Formula & Space group & Theory & Result \\
\hline
tetragonal Ge2 Mn2 Nd1 & I4/mmm & r2SCAN meta-GGA & formation energy -0.62 eV per atom \\
rhombohedral Cl6 Cu1 In1 Rb2 & R-3m & r2SCAN+rVV10 & computed band gap 0.72 eV \\
Cu2GaTe3 & Imm2 & r2SCAN+rVV10 & density 6.16 g/cm³; energy above competing phases -2 meV/atom; cohesive energy 3.37 eV/atom; states at Fermi level 0.42 per eV per atom \\
LiIr2O6 & C2/c & r2SCAN meta-GGA & largest atomic moment 0.27 μB; magnetisation 0.10 T; size of the spin polarisation at Fermi level 5 %; lead of parallel spins over the best other order 15 meV per magnetic atom \\